First-principles data

| Formula | Symmetry | Functional | Result |
|---|---|---|---|
| Ba<sub>4</sub>Sr<sub>3</sub> | No. 191 | DFT (r2SCAN) | net magnetization 0.12 μ_B/atom |
| ordered MnNiGe<sub>0.5</sub>Si<sub>0.5</sub> | No. 26 | DFT (r2SCAN) | minimum nickel–silicon bond distance d<sub>min</sub> 2.24 Å; minimum nickel–germanium bond distance d<sub>min</sub> 2.33 Å; minimum manganese–silicon bond distance d<sub>min</sub> 2.49 Å |
| Co<sub>2</sub>Ga<sub>3</sub>Rh | No. 123 | DFT (r2SCAN) | maximum spin moment within an atomic sphere 0.77 μ_B |
| CuMgPu2O8 | Cmmm | DFT (r2SCAN) | ΔE<sub>f</sub> -2.37 eV per atom |
| Cl<sub>9</sub>Rb<sub>3</sub>TlV<sub>2</sub> | No. 12 | r2SCAN+U+rVV10 | volume per atom 28.7 Å^3/atom |
| C<sub>6</sub>H<sub>18</sub>N<sub>2</sub>O<sub>10</sub>Te<sub>2</sub>V<sub>2</sub> | No. 14 | r2SCAN+U+rVV10 shifted to the HSE06 gap | direct absorption onset at α = 1 μm⁻¹ 4.32 eV; calculated excess of the optical onset over the energy gap 0.03 eV; direct absorption onset at α = 10 μm⁻¹ 4.35 eV; coefficient of direct absorption for 589 nm light 0.00 per μm; η<sub>max</sub> of an ideal 0.5 μm thick solar cell (direct transitions only) 0.0 % |
| H<sub>3</sub>InO<sub>3</sub> | No. 148 | DFT (r2SCAN) | E(VB) − E(VB−1) 0.00 eV |
| Sc3Cu2Al4 | C2/m | DFT (r2SCAN) | mean Bader effective charge Q<sub>B</sub> of Sc 1.46 e; mean Bader effective charge Q<sub>B</sub> of Cu -1.83 e; mean Bader effective charge Q<sub>B</sub> of Al -0.18 e |